First-principles data

Task: estimate the DFT-r2SCAN result for ordered In$_{0.25}$Ga$_{0.25}$Al$_{0.5}$P (space group Amm2) (ε$_{biax}$ = +1% in the (001) plane).
Answer: atomic volume 21.9 Å^3/atom

Q: What does DFT (LDA) give for ZrSnS2Te2 (space group P3m1)?
A: The DOS near E$_{F}$ (about ±0.2 eV) is 0.265 states/eV per atom.

Q: What does DFT-PBEsol give for Pd$_{3}$In (space group Pm$\bar{3}$m) (+0.8% strain applied along the [110] axis)?
A: The DOS near E$_{F}$ (about ±0.2 eV) is 0.828 states/eV per atom, the Fermi velocity averaged over the Fermi surface is 3.504 10⁵ m/s, the energy relative to the unstrained structure is 0.354 meV per atom and the axial stress under uniaxial loading (tensile positive) is 0.930 GPa.

Task: estimate the DFT-r2SCAN result for YLuCuO2 (space group I4mm).
Answer: lowest ω$_{opt}$(Γ) (< 0 if imaginary) 65.69 cm^-1

Task: estimate the SevenNet-0+D3(BJ) (machine-learned potential) result for BaSb2O4 (space group R-3m).
Answer: lowest ω$_{opt}$(Γ) (< 0 if imaginary) 51.72 cm^-1

Q: What does r2SCAN+D3(BJ) give for K2O6Rb2SSe (space group P3m1, trigonal)?
A: The atomic volume is 19.3 Å^3/atom.

Task: estimate the SevenNet-l3i5+D3(BJ) (machine-learned potential) result for CaLa$_{2}$O$_{4}$ (space group Fd$\bar{3}$m).
Answer: E$_{form}$ -3.26 eV per atom

Task: estimate the DFT (LDA) result for ordered In$_{0.2}$Ga$_{0.8}$As$_{0.8}$Sb$_{0.2}$ (space group Imm2).
Answer: atomic volume 24.6 Å^3/atom